Computed values

DFT (r2SCAN) run on amorphous InGaZnO4, O atom (bonded to 1 In, 2 Ga and 1 Zn; 2.88 Å from the defect) at an O vacancy holding one H (charge +1; as H on metal; the missing O was bonded to 1 In, 1 Ga and 1 Zn; nearest metals Zn at 2.0 Å, Ga at 2.0 Å, In at 2.5 Å, Ga at 2.7 Å and Ga at 3.1 Å) (remark: such values missed their lab check; a learned potential made the glass) finished: C_Q (e²qQ/h) of ¹⁷O = 3.56 MHz, electric field gradient asymmetry parameter = 0.73
DFT (r2SCAN) run on amorphous phase of In-Ga-Zn-O with 2:1:1 cation stoichiometry, O atom (bonded to 1 In and 2 Ga; 2.77 Å from the defect) at interstitial H (charge +1; as a hydroxyl; nearest metals Ga at 2.3 Å, In at 2.4 Å, Ga at 2.5 Å, Ga at 2.8 Å and In at 3.0 Å) (remark: such values missed their lab check; a learned potential made the glass) finished: C_Q (e²qQ/h) of ¹⁷O = 4.75 MHz, electric field gradient asymmetry parameter = 0.74
HSE06 on r²SCAN geometries run on amorphous phase of In-Ga-Zn-O with 5:1:6 cation stoichiometry, O atom (bonded to 2 In and 1 Zn at 1.98 to 2.08 Å), non-defective cell, melt-quench realization 3 (remark: such values missed their lab check; a learned potential made the glass) finished: C_Q (e²qQ/h) of ¹⁷O = 5.34 MHz